Within r2SCAN meta-GGA, HfSnMoO₆ in P4₂nm is found to have a density ρ of 7.47 g/cm³.